When Ti2ZnGa3(1 3 1) (Cmmm) is calculated with r2SCAN, the E_ads(F) from r2SCAN is -1.909 eV.
We ran HSE06 on HgAu2SnSeS3 (Cm) and found that its calculated minimum vertical gap between the valence and conduction bands is 1.15 eV.